First-principles data

We ran HSE06 at r2SCAN's lattice on the Sn_{Si}–C_{i} complex in diamond cubic Si (charge 0, Cs symmetry, local vibrational mode: the 2nd highest of 3) and found that its harmonic vibrational frequency (64-site supercell, single k-point) is 913 1/cm.